| formula | case | functional | remark | initial-state ΔBE(Ga 1s) vs. the Ga mean in the defect-free film [eV] | Ga 1s binding energy shift in the initial-state approximation, relative to the same atom without the defect [eV] |
|---|---|---|---|---|---|
| low-density a-InGaZnO4 model with ρ = 5.24 g·cm⁻³ | Ga atom (bonded to 4 O; 2.76 Å from the defect) at an O vacancy (charge +2; the missing O was bonded to 1 In, 1 Ga and 2 Zn; nearest metals In at 2.3 Å, Zn at 2.4 Å, Zn at 2.5 Å, Ga at 2.8 Å and Zn at 3.4 Å) | r²SCAN | not checked against measurements; a learned potential made the glass; without the cell's charged background, about 0.2 eV higher per unit of positive charge; with the core hole its sign may differ | 1.02 | 0.59 |